- Na3Ba3P2Sb (P-62m): PET-OMat-S (machine-learned potential) c44 23.94 GPa, Hill-averaged Poisson ratio 0.219, vL (polycrystal) 3.836 km s⁻¹, transverse elastic wave velocity in the polycrystal 2.302 km s⁻¹, Debye characteristic temperature from elastic data 241.3 K